DFT results

Crystal; Space group; Case; Functional; Remark; A_iso(²⁹Si) [MHz]; ²⁹Si anisotropic hyperfine parameter b (with A∥ = a + 2b) [MHz]
diamond cubic Si; Fd-3m; W substitutional, charge -1, spin 1/2, about D2d symmetry, nucleus: Si with 4 Si at 2.35 to 2.36 Å, 4.52 Å from the atom with the most spin, mean of 8 alike; PBEsol on HSE06 geometries; the isotropic part lacks core polarization; 1.43; -0.24
4H-SiC; P63mc; Ti on Si's site next to interstitial H, 4H polytype, charge 0, spin 1/2, on the quasi-cubic site of Si, about Cs symmetry, nucleus: Si with 4 C at 1.88 to 1.91 Å, 3.39 Å from the atom with the most spin; HSE06; "this charge is never the stable one; the isotropic part lacks core polarization"; -14.8; -0.97
beta-Si3N4; -; substitutional Se on the N site, charge -2, spin 1/2, on the N site with 3 Si at a mean 1.74 Å, about C1 symmetry, nucleus: Si with 4 N at 1.70 to 1.75 Å, 5.51 Å from the atom with the most spin; PBEsol on HSE06 geometries; "this charge is never the stable one; the isotropic part lacks core polarization"; -17.3; -0.94
alpha-quartz SiO2; P3221; defect pair of the K interstitial and substitutional Ga on the Si site, charge +1, spin 1/2, about C1 symmetry, nucleus: Si with 4 O at 1.59 to 1.69 Å, 1.69 Å from the atom with the most spin; HSE06; "HSE06, which gave the structure, may spread the hole too far; the isotropic part lacks core polarization"; 26.2; -0.78